Cu$_{2}$Al$_{3}$ (P-3m1), Va$_\text{Al}$ defect, Al site with multiplicity 1 and Wyckoff letter a | LAK + defect scattering theory (remark: not checked against measurements) | Δρ$_{0}$,avg/c in the dilute limit: 12.8 μΩ cm per at.%
product complex of the gas-phase abstraction Ni(acac)2 + OH → Ni(CH3C(O)CHC(CH2)O)(acac) + H2O, quartet; acac: acetylacetonate | ωB97M-V//ωB97X-D3(BJ) (remark: not checked against measurements; a ground state's spin is unsure) | ΔH_298 with respect to the isolated reactants: -144.2 kJ mol⁻¹
molecular N$_{2}$ interstitial defect in a-In$_{2}$O$_{3}$, mean for sites next to voids, Fermi energy at the conduction band edge, with respect to gaseous N$_{2}$ | HISS (remark: a learned potential made the glass; not checked against measurements; without dispersion) | defect formation energy, q = 0: 1.32 eV
gas-phase dissociation TaCl4(NMe2)⁻ → TaCl4⁻ + NMe2 | ωB97M-V//ωB97X-D3(BJ) (remark: not checked against measurements; a ground state's spin is unsure) | reaction energy for dissociation at 0 K: 3.35 eV
Si dangling bond with back-bonds to two Si and one Ge near the interface between SiO$_{2}$ and Si$_{0.5}$Ge$_{0.5}$(001) pseudomorphic to Si, 0.8 Å into the Si0.5Ge0.5 from interface 2, total charge 0, reaction: Si• + H2 → Si-H + H | r²SCAN (remark: one path at one site in one model; the released atom ends up bonded, not free; the same calculation in HSE06 missed its lab check) | ΔE$_{IS}$ vs. DB⁰ + H$_{2}$(g): 0.26 eV | saddle-point energy relative to the neutral dangling bond and H$_{2}$ at infinite separation: 1.30 eV | asymptotic reaction energy (separated reactants to separated products): 1.27 eV
SnCl(NH$_{2}$)(g) dissociating to SnCl(g) and NH$_{2}$(g) | ωB97M-V//ωB97X-D3(BJ) (remark: not checked against measurements) | energy required to break the bond at T = 0 K: 3.25 eV
a-In–Ga–Zn–O with cation ratio In:Ga:Zn = 2:1:3, O atom (neighbours Ga at 1.86 Å (which has 3 O), Ga at 1.88 Å (4 O), In at 2.13 Å (5 O), In at 2.49 Å (5 O); 3.24 Å from the defect) at an O vacancy holding one H (charge 0; as H on metal; the missing O was bonded to 1 In and 3 Zn; nearest metals Zn at 1.9 Å, Zn at 2.2 Å, In at 2.2 Å, Zn at 2.4 Å and Zn at 3.2 Å) | r²SCAN (remark: a learned potential made the glass; it may ionize in a larger cell; this form is never the stable one in HSE06) | local s spin magnetization inside the PAW sphere: 0.008 electrons | spin-up minus spin-down p occupancy of the atom's PAW sphere: 0.041 electrons
amorphous hydrogenated silicon carbonitride (a-SiCN:H) containing 39 at.% hydrogen (Si$_{36}$N$_{22}$C$_{28}$H$_{54}$ model), one NO molecule, bottleneck ring of one model cell (12 Si, 5 C, 7 N), center-to-nearest-atom distance 1.37 Å in the undisturbed glass, minimum contact distance 2.02 Å (O···H) | rev-vdW-DF2 on r2SCAN+rVV10 geometries (remark: not checked against measurements; the glass is a bond-switching model; the search can miss sites where the gas takes an electron or reacts; the top is approximate, as no saddle converged) | gas permeation barrier, taken as the maximum insertion energy along the easiest path through the glass with respect to the free gas: 1.08 eV | diffusion barrier (highest point on the lowest-barrier path through the glass, relative to the lowest-energy site): 1.51 eV
C (Fd-3m), pure shear stress on the (110) plane in the [001] direction | GGA-PBEsol | τ$_{true}$(γ = 1.4%): 8.03 GPa | τ$_{true}$(γ = 3.5%): 20.0 GPa | τ$_{true}$(γ = 7%): 39.6 GPa | τ$_{true}$(γ = 10.5%): 58.1 GPa | τ$_{true}$(γ = 14%): 74.8 GPa | τ$_{true}$(γ = 17.5%): 87.9 GPa
gas-phase reaction Si(NMe2)(OiPr)3 → Si(OiPr)3 + NMe2 | ωB97M(2)//PBE0-D3(BJ) (remark: not checked against measurements) | bond strength as the dissociation enthalpy at T = 298 K: 437.7 kJ mol⁻¹
gas-phase ion-pair formation e⁻ + WO2(OMe)2 → WO(OMe)2⁺ + O⁻ + e⁻ | ωB97M-V//ωB97X-D3(BJ) (remark: not checked against measurements) | 0 K thermochemical threshold energy: 12.62 eV
3C-SiC (F-43m), Mo$_\text{Si}$ defect, neutral charge state, spin moment 2 μ$_{B}$, defect density 1×10²⁰ cm⁻³ | r2SCAN + T-matrix and Boltzmann transport (remark: this method missed its lab check; leaves out scattering by the defect's spin or reorientation) | ⟨τ$_{ph}$-def⁻¹⟩ at 2 THz (IFC perturbation only): 0.098 ns⁻¹ | ⟨τ$_{ph}$-def⁻¹⟩ at 3 THz (IFC perturbation only): 0.55 ns⁻¹ | ⟨τ$_{ph}$-def⁻¹⟩ at 4 THz (IFC perturbation only): 2.2 ns⁻¹ | ⟨τ$_{ph}$-def⁻¹⟩ at 6 THz (IFC perturbation only): 40 ns⁻¹ | ⟨τ$_{ph}$-def⁻¹⟩ at 8 THz (IFC perturbation only): 140 ns⁻¹ | ⟨τ$_{ph}$-def⁻¹⟩ at 12 THz (IFC perturbation only): 46 ns⁻¹
pristine (0001) facet of alpha-Al$_{2}$O$_{3}$, band of the symmetric C-H stretch of CH3 bonded to Si (3 modes per cell) at the reacting site after the step SiMe3(NMe2) → SiMe3* + NMe2*, cell covering 1.4 square nanometres | rev-vdW-DF2 (remark: the product may have lower forms) | avg. bond length (stretching bonds): 1.104 Å
tetragonal ZrO$_{2}$ in P42/nmc with Y at 6.25% of the cation sites, compensating O vacancies at 1.56% and non-compensating O vacancies at 3.12% of the O sites, zero external stress, random alloy modelled by one Zr$_{30}$Y$_{2}$O$_{61}$ SQS | DFT-LDA (remark: not checked against measurements) | mean optical dielectric constant: 6.13
gaseous NH3 | PBE0-D3(BJ) | N-H bond distance: 1.01 Å
charge-compensated wurtzite GaN with 2.08% of the cation sites and 2.08% of the N sites vacant, no external stress, supercell composition Ga$_{47}$N$_{47}$, one polar domain | r²SCAN (remark: not checked against measurements) | piezoelectric coefficient e$_{33}$: 0.70 C m⁻² | piezoelectric coefficient e$_{31}$: -0.46 C m⁻² | piezoelectric coefficient e$_{15}$: -0.28 C m⁻² | effective thin-film piezoelectric coefficient e$_{31}$,f: -0.63 C m⁻²